Zn2CdS3 (P31m, trigonal), (10-10) slab, 5.8 Å thick film; r²SCAN+D3(BJ)-ATM; electron affinity (EA) 3.5 eV
Ta2Ba2O7 (C2/m, monoclinic), (1 1 0) slab, 12.4 Å thick film; LDA; electron affinity (EA) 2.5 eV
NbLi2O3 (C2/m, monoclinic), (0 1 0) slab, 13.2 Å thick film; r²SCAN+D3(BJ)-ATM; electron affinity (EA) 3.0 eV
CoPTe (P2_1/c, monoclinic), (0 1 0) slab, 5.8 Å thick film; PBEsol; electron affinity (EA) 4.8 eV
Sn3S5Se (P31m, trigonal), two-dimensional crystal, thickness of 2 layers; HSE06+D3 (remark: doubtful); electron affinity (EA) 4.8 eV
AlInPSb (Cc, monoclinic), (0 1 0) slab, 12.7 Å thick film; PBEsol; electron affinity (EA) 4.1 eV
MnGa2O4 (manganese gallate) (C2/m, monoclinic), (0 1 0) slab, 7.5 Å thick film; HSE06 (remark: not the ground state); electron affinity (EA) 3.3 eV
AsP (P21/m), sheet, 3 layers; r²SCAN+D3(BJ); electron affinity (EA) 4.4 eV